Simulation summary

## CH$_{3}$OH adsorbate on Ru(10$\bar{1}$5) with a preadsorbed Me-amd density of 2.4 nm⁻², 1.69 nm² cell, Me-amd: N,N'-dimethylacetamidinate
rev-vdW-DF2 results
nearest-neighbour O_ads–Ru_surf distance: 2.33 Å
r$_{max}$(C–H), adsorbate-internal bonds: 1.11 Å
length of the C–O bond in the adsorbed state: 1.44 Å
length of the O–H bond in the adsorbed state: 0.99 Å